1. Pd<sub>2</sub>Al<sub>3</sub> intermetallic (P-3m1, #164), Al<sub>i</sub> defect: r2SCAN (remark: this method missed its lab check on diffusion in compounds) migration barrier (in the basal plane) 1.05 eV, activation energy of diffusion, formation plus migration (in the basal plane, stoichiometric crystal at 300 °C) 1.67 eV, migration barrier (along c) 0.58 eV, activation energy of diffusion, formation plus migration (along c, stoichiometric crystal at 300 °C) 1.20 eV
2. cyclo[CH(SiH<sub>3</sub>)CHCHCHCH]* + * → cyclo[CH(SiH<sub>2</sub>)CHCHCHCH]* + H* on CoSi<sub>2</sub>(110) (Co/Si-terminated): RPBE//rev-vdW-DF2 (remark: it probably has a faster way to split; DFT didn't follow the whole path) activation barrier from the adsorbed reactant 0.39 eV, energy of the transition state relative to the gas-phase reactant 0.22 eV
3. amorphous SiO<sub>2</sub> with 4.1 OH per 100 Å² of surface, reaction O-H* + Hf(NEtMe)4 → O-Hf(NEtMe)3* + HNEtMe (Hf(NEtMe)4 = tetrakis(ethylmethylamido)hafnium) at a full inhibitor layer of bis(dimethylamino)dimethylsilane (bound by SiMe2(NMe2)2 + H* → SiC4H12N* + C2H7N; 2.1 per nm²), 1.45 nm² cell, gas at 10 Pa: transition-state theory on rev-vdW-DF2//r²SCAN+rVV10 (remark: not checked against measurements; from a constrained structure, not a true saddle; one patch of a glass that a learned potential made; the slab has a lower form; with estimated vibrations) Arrhenius activation energy of the reaction from the adsorbed state (250 °C) 0.95 eV, log10 of the rate constant of the reaction from the adsorbed state in s⁻¹ (250 °C) -0.4, log10 of the reverse rate constant in s⁻¹ (250 °C) 4.1, log10 of the reaction probability per collision (250 °C) -14.9
4. the gas-phase reaction Si(NMe2)3(hmds) → Si(NMe2)3 + hmds, hmds: bis(trimethylsilyl)amido: PBE0-D3(BJ) (remark: not checked against measurements) bond dissociation enthalpy at 298 K 456.0 kJ/mol, reaction entropy at 298 K and 1 bar 271 J/(mol K)
5. titanium silicide TiSi<sub>2</sub> (Fddd, #70), Fe dissolved, rich limits set by the pure elements or spontaneous vacancies, ignoring other compounds: r2SCAN (remark: this method missed its lab check; this route is in doubt) equilibrium activation energy of diffusion by Ti vacancies, from its most stable site (Ti-rich) 9.02 eV, equilibrium activation energy of diffusion by Ti vacancies, from its most stable site (Si-rich) 6.09 eV
6. NiCp2 adsorbed on amorphous HfO2 with 6.7 OH per nm², coverage 0.84 per nm², intact: r²SCAN+rVV10 (remark: not checked against measurements; one small patch, and a learned potential made the glass) adsorption energy (negative if bound) -1.03 eV
7. Al(hfac)(CH3)2 adsorbed on Cu(111), hfac: hexafluoroacetylacetonate: optB88-vdW//rev-vdW-DF2 (remark: the same calculation in rev-vdW-DF2 missed its lab check) adsorption energy (negative if bound) -0.82 eV, formation energy (against Al(s), CH4(g), H2O(g), HF(g) and H2(g)) 7.84 eV
8. amorphous In-Ga-Zn-O (In:Ga:Zn = 1:2:1), O atom (bonded to 2 In, 1 Ga and 1 Zn; 3.85 Å from the defect) at interstitial H (charge -1; as a hydroxyl; nearest metals Ga at 2.4 Å, In at 2.5 Å, Ga at 2.8 Å, Ga at 2.9 Å and In at 3.0 Å): r2SCAN (remark: not checked against measurements; a learned potential made the glass; it may ionize in a larger cell; metals trap two of the electrons, and in HSE06 such forms are almost never as stable as charge +1; includes a lasting rearrangement of the glass; without the cell's charged background, about 0.2 eV higher per unit of positive charge; with the core hole its sign may differ) initial-state O 1s binding-energy shift (relative to its element's mean in the defect-free film) 0.04 eV, initial-state O 1s binding-energy shift (relative to the same atom without the defect) -0.21 eV
9. Pd2In3 (P-3m1), r2SCAN structure: r2SCAN product ρλ of resistivity and mean free path (constant mean free path, along a) 13.2 ×10⁻¹⁶ Ω m², product ρλ of resistivity and mean free path (constant mean free path, along c) 19.5 ×10⁻¹⁶ Ω m², product ρλ of resistivity and mean free path (constant mean free path, from the conductivity's mean over directions) 14.8 ×10⁻¹⁶ Ω m²
10. an O vacancy with added H near the interface of amorphous Al2O3 on amorphous InGa3Zn2O8, 0.7 Å into the amorphous Al2O3 from interface 1: TASK (remark: one site in one model; shallow levels aren't counted; the passivant doesn't stay bonded at the defect; includes a wider rearrangement of the stack) stable charge with the Fermi level at the VBM of amorphous InGa3Zn2O8 3 e, stable charge with the Fermi level at the CBM of amorphous InGa3Zn2O8 1 e
11. aqueous-phase scission of the gallium–oxygen bond in GaF<sub>2</sub>(H<sub>2</sub>O)-OGa(OH)<sub>2</sub>(H<sub>2</sub>O) (a molecular model for Ga<sub>2</sub>O<sub>3</sub>) by the OH⁻ ion, 3 further explicit waters, etchant at 1 mol/L, hydrolysis: ωB97M-V/SMD//B3LYP-D4 (remark: this method missed its lab check; the change with temperature is unreliable; the metal has fewer neighbors than in many solids, so may react far more easily than its film; the metal may hold too few waters; ωB97M-V's barriers on metals are below measured ones; forms with a further bridge, which can be much lower, were left out) Gibbs energy barrier at 80 °C (largest rise from the reactants or any minimum reached first) 31.3 kJ/mol, log10 of the Eyring rate per bond in s⁻¹ (80 °C, 1 mol/L of etchant) 8.2
12. Mo(HI)NI<sub>3</sub> on β-Mo<sub>2</sub>N(001) with both Mo and N atoms in the terminating layer: rev-vdW-DF2 (remark: a bond is so stretched that an adsorbate may be little more than its pieces; close to its periodic image, so may depend on the cell's size; some starts fell apart, so it may be short-lived) net Bader charge on the adsorbate -1.00 e, work function change on adsorption (one adsorbate per 1.08 nm²) -0.52 eV, highest harmonic wavenumber of the adsorbate 2033 cm-1
13. O-deficient orthorhombic Pca2_1 Hf<sub>0.5</sub>Zr<sub>0.5</sub>O<sub>2</sub> with uncompensated vacancies on 1.56% of the O sites, (001) film at -2% biaxial strain, one quasi-random Hf16Zr16O63 cell, uniform polarization reversal through the tetragonal structure: HSE06 on r²SCAN+rVV10 geometries calculated band gap (at the transition state) 2.32 eV
14. gas-phase DEA reaction WCl<sub>2</sub> + e⁻ → WCl⁻ + Cl: ωB97M-V//ωB97X-D3(BJ) (remark: not checked against measurements; a ground state's spin is unsure) thermochemical threshold energy at 0 K 2.87 eV
15. gaseous SiMe3(NCO), name: (isocyanato)trimethylsilane: ωB97X-D3(BJ) Si-C distance (center to ligand) 1.863 Å, Si-N distance 1.735 Å, C-Si-C angle 111 degrees, smallest C-Si-N angle 107 degrees, largest C-Si-N angle 108 degrees
16. aqueous half-reaction [MoO2F4]²⁻ + e⁻ ⇌ [MoO2F4]³⁻: PBE0-D3(BJ)/SMD//B3LYP-D4 with 12 explicit outer waters (remark: the method's mean absolute error on like measurements is 0.19 V) standard reduction potential vs SHE -0.42 V
17. reaction CH3CH2CH2CH* → CH3CH2CH2C* + H* on Si-terminated ZrSi2(021) (axes c < a < b): harmonic transition-state theory on rev-vdW-DF2 (remark: this method missed its lab check on barriers) log10 of the forward rate constant in s⁻¹ (200 °C) 6.2, log10 of the forward rate constant in s⁻¹ (300 °C) 7.4, log10 of the forward rate constant in s⁻¹ (400 °C) 8.2, log10 of the backward rate constant in s⁻¹ (300 °C, per site at unit coverages) 3.9
18. SiC* dissociation to C* and Si* on Al<sub>3</sub>Ta(110) terminated by Al: rev-vdW-DF2 (remark: not checked against measurements) reaction energy (each species adsorbed separately) 1.28 eV
19. CuAu-I ordered InGaAs2 (P-4m2), Si on Ga's site, In and Ga in alternate (001) planes (the real alloy is mostly random), charge +1: r2SCAN (remark: such values missed their lab check; one k-point can split like atoms by about 0.3 eV) initial-state As 3d binding-energy shift from the perfect crystal (mean over 4 atoms 2.4 Å from the defect's centre) 0.52 eV
20. Al-terminated C2/m CuAl(001) under a thin melt-quenched TiN layer, layer of 44 atoms per nm², mean of 2 samples, cut with its top layer 0.22 Å above the next (Al) layer, termination variant 1, 146 Å² surface cell, cell with β = 125°: PBEsol + Boltzmann transport (remark: the same calculation in r2SCAN missed its lab check on pure metals; a learned potential made the layer; the bare face reconstructs in this cell; so thin a layer can crystallize, which makes the result depend on the cell) diffuseness 1 - p of electron scattering (share of drift momentum lost, 0 if specular) 0.813, added resistivity times thickness per surface of a thick film (averaged over current directions) 18.85 μΩ cm nm, added resistivity times thickness per surface of a thick film (current along [010]) 14.59 μΩ cm nm, added resistivity times thickness per surface of a thick film (current along [100]) 23.09 μΩ cm nm
21. Au, In<sub>Au</sub> defect: r2SCAN (remark: the same calculation in PBEsol missed its lab check) relaxation volume 3.1 Å³, slope of the formation energy with tensile biaxial strain in the (111) plane -16 meV/%, slope of the formation energy with tensile strain under uniaxial stress along [100] -2 meV/%
22. Si dangling bond (backed by two Si and one O) with added OH near the interface of Al2O3 on Si(001), 0.6 Å into the Si from interface 2, the lower (001) face of Si against Al2O3: HISS (remark: one site in one model; the site was built around H, so may be tight; a lower structure may be missing; the passivant also bonds to other atoms; not checked against measurements) passivation reaction energy (negative if exothermic) exchanging atoms with O2 molecules and H2 molecules (Fermi level at mid-gap of Si) -4.96 eV, passivation reaction energy (negative if exothermic) from H2O, releasing 1/2 H2 (Fermi level at mid-gap of Si) -2.20 eV
23. gaseous C2F3, name: trifluorovinyl radical: ωB97M-V//ωB97X-D3(BJ) (remark: not checked against measurements) vertical ionization energy 10.40 eV, vertical electron affinity 1.63 eV, anion vertical detachment energy 3.10 eV
24. zinc indium gallium oxide ZnInGaO<sub>4</sub> (R3m, #160), B<sub>O</sub> defect, on the 3a site with 3 Ga neighbours at a mean 1.91 Å: DD-RSH-CAM (remark: this charge state isn't settled) distance from the B atom to its nearest neighbour, O (charge +5) 1.37 Å, displacement of the B atom from the lattice site (charge +5) 2.47 Å, distance from the B atom to its nearest neighbour, O (charge +3) 1.38 Å, displacement of the B atom from the lattice site (charge +3) 2.58 Å